Q: What does MACE-MPA-0+D3(BJ) (machine-learned potential) give for In₃GaTe₂Se₂ in No. 6?
A: The average volume per atom is 31.1 Å³/atom.